crystal; space group; system; theory; volume [Å^3/atom]
EuPt4Cu; #187; -; r²SCAN; 17.9
CaEuO2; P4/mmm; -; r²SCAN; 15.1
Ac2MgS4; #122; -; r²SCAN; 25.3
Na2FeO3; #12; -; r²SCAN; 10.6
AuSbTe; P63mc; no spin; r²SCAN+rVV10; 25.5
ordered Na0.5Li0.5BaH3; #123; -; r²SCAN; 14.0
Cs2CaHfTe4; #121; -; r²SCAN+rVV10; 41.2
KY2NiO5; #62; -; r²SCAN+U; 13.2
MgTiTe2; #164; -; GGA-PBEsol; 23.8
AgOsF6; #148; -; r²SCAN; 15.2
AcNbO4; #36; -; PBE0; 14.1
BaInSe2Cl; #26; -; r²SCAN+rVV10; 29.9